Crystal	Space group	Case	Theory	Result
As4P	Cm	neutral arsenic vacancy (site 3 of 8), 30-atom simulation cell	PBE+D3(BJ)	average nearest-neighbor outward relaxation at the defect site -0.051 angstrom; greatest distance moved by any host atom 0.209 angstrom
GeSb2STe3	R3m	neutral germanium vacancy, vs. pure elements, 28 atoms/cell	DFT-LDA	E_form 1.18 eV